Simulation summary

copper in No. 225, pair of substitutional Al and S atoms on the Cu sublattice, separated by 5.13 Å in a supercell with 108 lattice sites, nominal site-to-site distance 5.05 Å, 1 host atom adjacent to both
functional: RPBE on rescaled r2SCAN geometries
remark: the same calculation in r2SCAN missed its lab check on indium's pairs in Cu and Ag
pair binding energy (positive when binding is favorable): 0.025 eV